According to r²SCAN+rVV10//rev-vdW-DF2, the reaction CFCOH* → CFCO* + H* on Rh(211) (remark: the same calculation in rev-vdW-DF2 missed its lab check; the slab's lower magnetic state isn't used) has an activation barrier from the adsorbed reactant of 0.94 eV and an energy of the transition state relative to the gas-phase reactant of -4.30 eV.